Computed values

| crystal | symmetry | system | method | remark | result | measured |
|---|---|---|---|---|---|---|
| 4H diamond (carbon) | - | (0001)-oriented surface, 12.4-Å-thick slab passivated with hydrogen | PBEsol+D3(BJ) | - | ionization potential (IP) 3.24 eV | - |
| trigonal Ag₂AsNaPSc | P321, trigonal | - | DFT (PBE) | - | average volume per atom 19.2 Å³/atom | - |
| rhombohedral BaCu₂Ga (11-20) surface | R-3m, rhombohedral | d_slab = 4.3 Å | r2SCAN+D3(BJ) | - | work function 2.86 eV | - |
| BaZnOS | Cmcm | (100) surface, 3.9 Å film | optB88-vdW | doubtful: it includes the strain energy of another functional's geometry | E_surf 0.86 J/m^2 | - |
| tetragonal Al₄Co₂NiPt (110) surface | P4/mmm, tetragonal | d_slab = 4.0 Å | PET-OMat-S (machine-learned potential) | - | E_surf 1.78 J/m^2 | - |
| In2PAs | Cm | - | PET-OMat-S+D3(BJ) (machine-learned potential) | - | average volume per atom 27.0 Å³/atom | - |
| antifluorite potassium monoxide | - | neutral O-site vacancy, potassium-rich, 48 atoms/cell | SevenNet-l3i5 (machine-learned potential) | - | formation enthalpy 0.13 eV | - |
| trigonal AlInN₂ | P3m1, trigonal | O-on-N substitution (next to 3 Al and 1 In), substitution level 1/18 | MACE-MPA-0+D3(BJ) (machine-learned potential) | - | substitutional energy -2.46 eV | - |
| tetragonal Pb₂SSe (110) surface | P4mm, tetragonal | d_slab = 9.2 Å | DFT (r2SCAN) | - | ionization potential (IP) 4.69 eV | - |
| hexagonal CInNbTi (11-20) surface | P-6m2, hexagonal | d_slab = 6.3 Å | DFT (PBE) | - | ⟨dNN⟩ 2.297 Å; distance between the top and bottom atomic planes of the slab 4.785 Å; separation of the closest pair of atoms 2.023 Å | - |
| trigonal CoCuNi | P3m1, trigonal | - | PET-OMat-S (machine-learned potential) | - | average volume per atom 11.1 Å³/atom | - |
| monoclinic GePt₂Si (010) surface | P2₁/m, monoclinic | d_slab = 5.5 Å | PET-OMAD-S (machine-learned potential) | - | E_surf 1.48 J/m^2 | - |
| YScAl4N6 | Cm | O substituting for N (site 2 of 4), 1 in 18 | DFT (PBEsol) | - | calculated largest energy gap near the Fermi level 2.274 eV; calculated highest occupied to lowest unoccupied eigenvalue gap 0.000 eV | - |
| NiAs-type magnesium telluride (10-10) surface | - | d_slab = 14.5 Å | PBE+D4 | - | ionization potential (IP) 5.62 eV | - |
| monoclinic GaSSb₃Se₃Te₂ | Cm, monoclinic | - | vdW-DF-C09 | - | average volume per atom 26.8 Å³/atom | - |
| orthorhombic SiO₂ (silicon dioxide) | Pna2₁, orthorhombic | (100)-oriented surface, d_slab = 10.3 Å | DFT (PBEsol) | - | electron affinity χ 4.74 eV | SiO2 (phase not stated): electron affinity 0.9 eV |